Computed values

Formula & Space group & System & Theory & Remark & Result \\
\hline
F6LiNaV & P312, #149 & - & vdW-DF-cx & - & magnetic moment 0.11 Bohr magnetons per atom \\
Ca3Fe2O9Ru & P4/mmm, #123 & - & PBEsol+SOC & - & magnetic moment 0.49 Bohr magnetons per atom \\
Al4AsInP4 & I-4, #82 & - & HSE & - & calculated direct gap Eg,dir 2.795 eV; harmonic average of the effective mass of holes over crystal directions 0.308 m₀ \\
HfZr2Pt2NiAl3 & Cm & - & SevenNet-l3i5 (machine-learned potential) & - & compression modulus 145 GPa \\
CrMn2Pt & Fm-3m, #225 & - & MS-B86bl & doubtful & density of states N(E) averaged over approximately EF ± 0.2 eV 0.691 states/eV per atom; average electron speed at the Fermi level 4.336 10⁵ m/s; spin polarization around the Fermi energy -16.63 %; maximum local spin moment 3.896 μB \\
CuInIrTi & F-43m, #216 & - & optPBE-vdW & without LO-TO splitting & highest phonon wavenumber at q = 0 (without LO–TO splitting) 199 1/cm \\
MnRh5 & P4/mmm, #123 & - & r²SCAN & - & magnetic moment 0.00 Bohr magnetons per atom \\
C4Cl3CoO4Si & R3, #146 & +0.75% [11-20] uniaxial strain & r²SCAN+D3(BJ) & - & average volume per atom 18.8 Å³ per atom \\
Nb2MoWSe10 & P-4m2 & - & HSE & doubtful: it includes the strain energy of another functional's geometry & formation energy per atom -0.21 eV per atom \\
Ag8Pd & P-3m1, #164 & - & HSEsol & - & calculated band gap Eg 0.00 eV \\
Ba3Fe2MgO9 & P-3m1, #164 & - & PET-OMat-S (machine-learned potential) & - & compression modulus 99 GPa \\
Mo2S5Te3W2 & P3m1, #156 & - & PBE0-1/3 & - & calculated band gap Eg 1.52 eV \\
F7PSi & P-1, #2 & - & r²SCAN+rVV10+SOC & - & average volume per atom 13.6 Å³ per atom \\
La3Ga & P4/mmm & - & PET-OMat-S (machine-learned potential) & - & minimum optical phonon frequency ω_min at the Γ point (imaginary modes negative) 57.31 1/cm \\
HfSe2Te6Zr3 & P2/m, #10 & biaxial ε∥ = -1.2%, (010) plane & r²SCAN+rVV10 & - & d_max from Te to its first coordination shell 2.925 Å; strain along the (010) plane normal 0.405 % \\
CuO2Tl & P63/mmc, #194 & biaxial ε∥ = +3%, (0001) plane & r²SCAN & - & unit-cell edge length a 3.581 Å; c 11.47 Å; theoretical density 7.818 g/cm3; avg. NN distance rNN 1.937 Å; shortest center-to-vertex distance in the O coordination polyhedron 1.808 Å; d_max from O to its first coordination shell 1.808 Å \\
YGa3 & Pm-3m & -2% biaxial strain in the (001) plane & PET-MAD-S 1.6 (machine-learned potential) & - & minimum optical phonon frequency ω_min at the Γ point (imaginary modes negative) 40.73 1/cm \\
PSiTi & P4/nmm, #129 & - & r²SCAN & - & compression modulus 144 GPa \\
HRhS2 & Pmn21, #31 & biaxial ε∥ = -1.6%, (010) plane & r²SCAN+D3(BJ) & - & calculated band gap Eg 0.57 eV \\
hexagonal strontium nickelate & - & pressure: 9 GPa & vdW-DF & - & harmonic average of the effective mass of holes over crystal directions 3.457 m₀ \\
Br2CrFGa & P4/mmm, #123 & moments aligned ferromagnetically & TASK & - & calculated band gap Eg 0.00 eV \\
Co5Ni4Rh & P3m1, #156 & - & GGA-PBEsol & - & density of states N(E) averaged over approximately EF ± 0.2 eV 1.095 states/eV per atom; spin polarization around the Fermi energy -56.19 %; maximum local spin moment 1.766 μB \\
Ca2O3S3Ti2 & Fmm2, #42 & - & GAM & doubtful & average electron effective mass 0.51 m₀ \\
AuCuIn2Ni2 & P-6m2, #187 & - & HSE & - & minimum optical phonon frequency ω_min at the Γ point (imaginary modes negative) -59.35 1/cm \\